Crystal & Symmetry & Case & Theory & Remark & Result \\
\hline
magnesium titanium trioxide & C2/m & +3% isotropic strain within the (001) plane & rigid-ion Morse (force field) & - & strain energy 12.91 meV/atom; avg. in-plane stress (+ = tension) 6.390 GPa \\
Sn₄Ge₉Si₃ & P3m1 & uniaxially strained by +3% along [0001] & DFT (r2SCAN) & - & strain energy 9.343 meV/atom; σ_uniaxial (tensile > 0) 3.987 GPa \\
CoFe & Amm2 & +1.2% isotropic strain within the (100) plane & DFT-PBEsol & doubtful & strain energy 3.800 meV/atom \\
GeSiCSn & R3m & shear strain of +4.5% between the [1-100] and [11-20] directions & PET-OMAD-S (machine-learned potential) & - & strain energy 7.095 meV/atom; σ_shear 2.741 GPa \\
Sc₄InN₅ & I4/m & -2.4% isotropic strain within the (100) plane & DFT-PBE & doubtful & strain energy 18.25 meV/atom \\
Sb₄Se₅S & - & two-dimensional structure, uniaxial strain εyy = -0.8%, y in-plane and ⊥ shortest lattice vector & PET-OMat-S (machine-learned potential) & - & strain energy 0.061 meV/atom; 2D uniaxial stress σ (positive in tension) -0.086 N/m \\
GaAlN₂ & R-3m & +2% isotropic strain within the (0001) plane & PET-MAD-S 1.6 (machine-learned potential) & - & strain energy 14.26 meV/atom; avg. in-plane stress (+ = tension) 12.61 GPa \\
CaSrNF & R3m & +0.5% isotropic strain within the (0001) plane & DFT (r2SCAN) & - & strain energy 0.317 meV/atom; avg. in-plane stress (+ = tension) 0.764 GPa \\
6H-SiC & P63mc & +4.5% biaxial strain in the (0001) plane & PET-OMAD-S+D3(BJ) (machine-learned potential) & - & strain energy 68.44 meV/atom; avg. in-plane stress (+ = tension) 21.95 GPa \\
Sn3Ge5 & P3m1 & +1% biaxial strain in the (0001) plane & DFT-PBEsol & - & strain energy 1.801 meV/atom; avg. in-plane stress (+ = tension) 1.208 GPa \\
Mo₂S₃Se & Pmn2₁ & -3% isotropic strain within the (010) plane & GFN1-xTB (tight binding) & doubtful: it relaxed to a cell whose proportions differ from the given one's by over 8% & strain energy 19.64 meV/atom; avg. in-plane stress (+ = tension) -5.957 GPa \\
Al₂PAs & R3m & uniaxially strained by +1% along [0001] & MACE-MPA-0 (machine-learned potential) & - & strain energy 0.912 meV/atom; σ_uniaxial (tensile > 0) 1.335 GPa \\
BaSrHf₂O₆ & Imm2 & shear strain of +1.12% between the [100] and [010] directions & DFT (r2SCAN) & - & strain energy 0.388 meV/atom; σ_shear 1.044 GPa \\
WMo2 & Fmmm & +1.5% uniaxial strain along [001] & PET-OMat-S (machine-learned potential) & - & strain energy 3.333 meV/atom; σ_uniaxial (tensile > 0) 4.450 GPa \\
CaPd₂As₂ & I4/mmm & -4.5% biaxial strain parallel to (001), zero out-of-plane strain & PET-OMat-S (machine-learned potential) & - & strain energy 49.50 meV/atom; avg. in-plane stress (+ = tension) -9.978 GPa \\
altaite (lead monotelluride) & - & uniaxially strained by +1.2% along [001] & DFT (r2SCAN) & - & strain energy 1.671 meV/atom; σ_uniaxial (tensile > 0) 1.291 GPa \\